Simulation summary

r²SCAN run on Sr-doped orthorhombic Pbcn HfO2 with 3.12% of cation sites doped and charge-compensating O vacancies on 1.56% of O sites, Hf31SrO63 SQS supercell, one configuration, matched to the polar phase's (001) plane at -3% biaxial strain, own lowest-energy orientation (remark: not checked against measurements) finished: total energy relative to the ferroelectric orthorhombic (Pca2_1) film = -25.2 meV per formula unit
transition-state theory on r2SCAN+rVV10 run on OH-terminated amorphous HfO2 (6.7 OH nm⁻²), dichlorobis(cyclopentadienyl)hafnium adsorbed on a full inhibitor layer of acetic acid (bound by AcOH + OH* → C2H3O2* + H2O; 6.7 per nm²), in-plane cell area 1.19 nm² (remark: not checked against measurements; one patch of a glass that a learned potential made; with estimated vibrations) finished: activation energy of non-dissociative desorption at 250 °C (Arrhenius) = 0.81 eV, log10 of the pre-exponential for desorption of the adsorbed molecule without reaction, in s⁻¹, at 250 °C = 17.6, log10(k_des/s⁻¹) for molecular desorption at 150 °C = 8.0, log10(k_des/s⁻¹) for molecular desorption at 250 °C = 9.9, log10(k_des/s⁻¹) for molecular desorption at 350 °C = 11.1
rev-vdW-DF2 run on solid Ga(C8H14NO)Cl2 (C8H14NO has SMILES CC([O-])=CC(C)=NC(C)C), molecular crystal, sp. gr. P21/c, Z(primitive) = 4 finished: mass density = 1.663 g cm⁻³, unique-axis lattice constant = 9.451 Å
scalar-relativistic MP2 run on an isolated pair of neutral Ga and Bi atoms, lowest electronic state found, spin-unrestricted (remark: unlike r2SCAN's) finished: net number of unpaired electrons at 2.2 Å = 0.00
RPBE ΔSCF on r2SCAN+rVV10 geometries run on pristine copper (111) substrate, F atom (bonded to C; one of 4 alike) of intact adsorbed C2F4, surface concentration Γ = 1.14 nm⁻² (remark: not checked against measurements) finished: F 1s XPS chemical shift referenced to F bonded to C in the free C2F4 molecule after addition of the adsorbate-free surface's work function = -4.48 eV
transition-state theory on optB88-vdW//r2SCAN+rVV10 run on clean (110) surface of tungsten, bis(cyclopentadienyl)dimethylhafnium adsorbed on a full inhibitor layer of butanal (bound by butanal → C4H7O* + ½ H2; 4.0 per nm²), 1.48 nm² supercell, gas pressure 10 Pa (remark: not checked against measurements; with estimated vibrations) finished: log10(equilibrium coverage) of the molecularly adsorbed species at 250 °C, as a fraction of sites and with reactions neglected = -8.6
r2SCAN on r2SCAN+rVV10 geometries run on amorphous SiO2 with a surface OH density of 4.1 nm⁻², C atom (in C2F3O2; bonded to 2 O and C) of the adsorbed product of the step OH* + CF3COOH → O2CCF3* + H2O, surface concentration Γ = 0.69 nm⁻² (remark: one small patch, and a learned potential made the glass; the surface is metastable, as it has a lower form; the product may have lower forms; less sure, as electrons probably drifted into a level that the hole pulls down) finished: atoms-in-molecules (AIM) charge on C with the core vacancy present and its charge counted = 0.63 e, core-hole-induced increase in the adsorbate's Bader electron count (overestimates CT) = 0.18
rev-vdW-DF2 run on a 4-atom Ag cluster on bare Si(100), with buckled dimers (p(2×2)), unreacted with the surface (remark: the same calculation in r2SCAN+rVV10 missed its lab check; may include a change of the surface itself) finished: energy of the heaped or upright form less the flat-lying form = 1.00 eV
optB88-vdW//rev-vdW-DF2 run on H atom transfer from adsorbed H2O to the Si-terminated CoSi2(111) surface, leaving OH* (remark: the same calculation in rev-vdW-DF2 missed its lab check) finished: energy barrier for the surface reaction from the adsorbed initial state = 0.40 eV, transition-state energy referenced to the vapour-phase reactant = 0.08 eV
r2SCAN+rVV10 run on Co_n cluster (n = 2) adsorbed on a 1T-phase HfS2 monolayer, lowest-energy structure found, unreacted with the surface (remark: this method missed its lab check; rests on an intact structure that is metastable against reacting with the surface; the reference is hcp Co, though this method puts fcc lower) finished: energy per atom relative to the bulk metal = 1.57 eV
HSE run on Cl_O defect in amorphous Ga2O3, O site, pre-defect bonds to Ga of 1.79/1.86/1.98 Å, E_F = E_C, vs. ½Cl2 and ½O2 (remark: a learned potential made the glass; not checked against measurements; one site in one model) finished: defect formation energy, q = +1 = 3.65 eV
DD-PBE0 + transition-state theory with r2SCAN prefactors run on oxygen vacancy in amorphous InGaZnO4 (cooling rate 3 K/ps), structure 5, 168 atoms per cell (remark: a learned potential made the glass; not checked against measurements) finished: defect diffusivity at 100 °C in charge state +2, as log10(D in cm²/s) = -23.6, defect diffusivity at 200 °C in charge state +2, as log10(D in cm²/s) = -18.8, defect diffusivity at 300 °C in charge state +2, as log10(D in cm²/s) = -15.7, defect diffusivity at 400 °C in charge state +2, as log10(D in cm²/s) = -13.5